| Formula | System | Functional | Remark | Result |
|---|---|---|---|---|
| thermal ALD of Co on Co(0001) from CoCp2 and H<sub>2</sub>O | doses: 10 Pa for 2 s then 100 Pa for 10 s, with 5 s purges | a mean-field microkinetic model on rev-vdW-DF2 (worse than guessing on published processes) | this model missed its lab check; may miss an oxide, with no Hubbard U; the model has no sink for the precursor's carbon, so any that stays limits growth; no growth of Co, with solid C favoured; that may be false, as this functional puts deposition too far uphill | net growth per cycle (GPC) of Co at 100 °C 0.00 atoms/nm²; net growth per cycle (GPC) of Co at 200 °C 0.032 atoms/nm² |
| thermal ALD of CoSi2 on Co/Si-terminated CoSi2(110) from Co(EtCp)2, then SiH3N(CH3)2 | doses: 10 Pa for 2 s then 100 Pa for 10 s, with 5 s purges | a mean-field microkinetic model on r2SCAN+rVV10//rev-vdW-DF2 (worse than guessing on published processes) | this model missed its lab check; growth from the precursor alone may be false; the model has no sink for the precursor's carbon, so any that stays limits growth; no growth of CoSi2, with solid SiC favoured; that may be false, as this functional puts deposition too far uphill | net growth per cycle (GPC) of Co at 300 °C 0.00 atoms/nm²; net growth per cycle (GPC) of Si at 300 °C 0.00 atoms/nm²; net growth per cycle (GPC) of Co at 400 °C 0.00 atoms/nm²; net growth per cycle (GPC) of Si at 400 °C 0.00 atoms/nm² |